Calculated properties

## bare W(110) versus amorphous SiO2 with 4.1 OH per nm², initial uptake of HfCl4 after the inhibitor pentanenitrile (100 Pa; a full layer wherever it stays), precursor at 10 Pa
transition-state theory on r2SCAN+rVV10 (no better than guessing on published processes) results
remark: this method missed its lab check on sticking probabilities; first steps on ideal surfaces, not a film's selectivity; one patch of a glass that a learned potential made; the limits are for a further step that takes 1 s or no time; the slab has a lower form; this approach missed its lab check on selectivity; uptake on W(110) is rough
minimum log10 ratio of the uptake rate on W(110) to that on SiO₂ at 150 °C: -6.4
minimum log10 ratio of the uptake rate on W(110) to that on SiO₂ at 250 °C: -8.6
minimum log10 ratio of the uptake rate on W(110) to that on SiO₂ at 350 °C: -10.0
upper bound of log_10(r_W(110)/r_SiO₂), r = uptake rate, at 150 °C: -2.7
upper bound of log_10(r_W(110)/r_SiO₂), r = uptake rate, at 250 °C: -3.0
upper bound of log_10(r_W(110)/r_SiO₂), r = uptake rate, at 350 °C: -3.2